Simulation summary

We ran PBEsol on Ta2CoRh3 (P-1) and found that its near-Fermi-level density of states (DOS, window half-width ≈ 0.4 eV) is 0.701 states/eV per atom, its maximum zone-centre vibrational frequency of the computational cell is 234.2 1/cm and its formation energy referenced to the C2/m phases of TaRh2 and TaCo2 is 26.53 meV atom⁻¹.
We ran PBEsol on Cu2SO (Fmmm) and found that its near-Fermi-level density of states (DOS, window half-width ≈ 0.4 eV) is 0.463 states/eV per atom and its maximum zone-centre vibrational frequency of the computational cell is 444.4 1/cm.
We ran r²SCAN on Ca4Pd4ZnAg (C2/m) and found that its near-Fermi-level density of states (DOS, window half-width ≈ 0.4 eV) is 0.361 states/eV per atom, its maximum zone-centre vibrational frequency of the computational cell is 221.7 1/cm and its formation energy referenced to the Immm phases of Ca2Pd2Zn and Ca2Pd2Ag is -5.002 meV atom⁻¹.
We ran MS-B86bl on C15 NdPt2 and found that its near-Fermi-level density of states (DOS, window half-width ≈ 0.4 eV) is 1.593 states/eV per atom, its spin polarization near the Fermi level is 66.28 % and its largest local spin magnetic moment μ_spin is 3.052 μB.